First-principles data

tin disulfide, two-dimensional crystal, 180°-twisted bilayer, S-on-Sn stacking | PBE+D3(BJ) | IP: 6.73 eV
monoclinic AlGa$_3$P$_2$Sb$_2$ (space group Cm, no. 8) | DFT-HSE06 | theoretical bandgap: 0.87 eV
fcc nickel | RPBE | total magnetic moment per atom: 0.65 μB per atom [experiment: saturation moment per atom = 0.61 μB (fcc)]
InTe, sheet | DFT-HSE06 | IP: 5.88 eV
HfTiV2C2N2 (space group P4/mmm), 1 + 1 superlattice | PET-OMat-S (machine-learned potential) | Hill shear modulus: 178.1 GPa | aggregate Young's modulus Y (VRH): 436.5 GPa | elastic stiffness c11: 468.4 GPa | elastic stiffness c12: 167.9 GPa | elastic stiffness c13: 122.1 GPa | elastic stiffness c33: 635.0 GPa
indium sulfide, two-dimensional crystal, bilayer, 180° twist, S on top of S | HSEsol | electron affinity: 5.82 eV
GaAlAsP (space group Pm), 1 + 1 superlattice | DFT-PBEsol | reciprocal of the direction-averaged inverse hole effective mass: 0.237 m₀
GaInS$_2$, two-dimensional crystal, parallel-stacked bilayer, S on top of S | PBE+rVV10L (remark: doubtful) | IP: 6.45 eV
Fe2CoNiB4 (space group Pmm2), 1 + 1 superlattice | PW91 | total magnetic moment per atom: 0.16 μB per atom
TiZrBr$_2$, two-dimensional crystal, bilayer, 0° twist, Br atop Ti | LDA (VWN) | mean density of states in a window of roughly ±0.2 eV centred on E$_F$: 0.605 states/eV per atom
trigonal WNbS$_2$Te$_2$ (space group P3m1, no. 156) | PBE+D3(BJ) | unit-cell edge length a: 3.391 Å | unit-cell edge length c: 12.75 Å | D$_{calc}$: 7.793 g/cm³ | mean NN distance: 2.547 Å | mean S–neighbor distance (3 nearest neighbors): 2.441 Å
InAlGaN3 (space group Pmm2), 2 + 2 superlattice | DFT-PBEsol | reciprocal of the direction-averaged inverse hole effective mass: 0.372 m₀
CdF2, sheet, two layers, parallel, F over a deeper F | DFT-HSE06 | theoretical bandgap: 5.48 eV
vanadium disulfide, two-dimensional crystal, parallel-stacked bilayer, S on top of S | DFT-PBEsol | mean density of states in a window of roughly ±0.2 eV centred on E$_F$: 0.701 states/eV per atom | spin polarization near the Fermi level: -14.05 % | maximum site-projected spin moment: 0.490 μB
MoSeTe, two-dimensional crystal, bilayer, 0° twist, Te atop Se | PBE+D3(BJ) | theoretical bandgap: 0.78 eV
orthorhombic palladium monosilicide | DFT-PBE (remark: doubtful: the average over energy may be far from the value at the Fermi level itself, and can even change the other way) | mean density of states in a window of roughly ±0.4 eV centred on E$_F$: 0.263 states/eV per atom